DFT results

Cd₃MgSe₃Te (P3m1, No. 156), with the lattice vectors of MgZn₃Se₃Te | r2SCAN (remark: without LO-TO splitting) | highest-frequency Γ mode without LO–TO splitting 346 cm-1
LaPtCu4 (P-6m2) | TM | calculated energy gap 0.0 eV
InGeS (R3̄m, No. 166) | rVV10 (remark: without LO-TO splitting) | highest-frequency Γ mode without LO–TO splitting 271 cm-1
ZnPt₃CaSr (R3m, No. 160) | HSE06 (remark: without LO-TO splitting) | highest-frequency Γ mode without LO–TO splitting 216 cm-1
zirconium monotelluride (P6̄m2, No. 187) | PBEsol | elastic stiffness c33 205.3 GPa | elastic stiffness c44 114.4 GPa | Poisson's ratio (Hill) 0.251 | aggregate compressional wave velocity V_P 4.928 km/s | shear sound speed (polycrystalline) 2.840 km/s | Debye temperature Θ_D from the average sound velocity 328.6 K
ZnSiN2 (R-3m), +1.6% uniaxial strain along [0001] | PBEsol | electron effective mass 0.43 m_0
ReW₂ (Cmmm, No. 65) | AM05 | DOS within ~0.2 eV of E_F 0.720 states/eV per atom
InAl₂B₂As₅ (Cm, No. 8) | r2SCAN | V/N 20 Å3/atom
TlIrRuHf (F4̄3m, No. 216) | PBEsol | formation energy from the elements -0.3 eV/atom
NOIF₄ (I4cm, No. 108), at 3 GPa | HSE06+D3 | calculated smallest direct gap 2.237 eV
Cu4Sn (I4/m), +1.6% biaxial strain in the (001) plane | LDA | DOS within ~0.2 eV of E_F 0.269 states/eV per atom
Zr₂N₂Se (C2/m, No. 12) | r2SCAN | highest Γ-point phonon frequency of the simulation cell 669.1 cm-1